Task: estimate the one-shot HSE06 on r²SCAN+rVV10 orbitals and geometries result for a free-standing (011) film of 8 cation layers cut from polar orthorhombic (Pca21) HfO2 (polar axis c, with 3 × (O added as a peroxide) on each face per 37 Å² cell) (remark: not checked against measurements; includes the effect of the field from its faces' net charge; the bare film is only metastable).
Answer: adsorption energy per O atom as peroxide, relative to the bare film and O2 (negative if favorable) 0.613 eV

Q: What does PBEsol on r²SCAN+rVV10 geometries give for an isolated slab with 6 metal-atom layers built from bulk non-polar Pbcn Hf0.5Zr0.5O2 in the (100) orientation (indexing cell 4.9 × 5.7 × 5.2 Å, alternate-plane Hf/Zr order, substitution per face: 1 NH for O per 30 Å²) (remark: not checked against measurements; the bare film is only metastable; it may have no barrier to the lower form; only metastable)?
A: The energy of reaction of the bare film with NH3 to release H2O, per O replaced by NH (exothermic if negative) is 1.047 eV.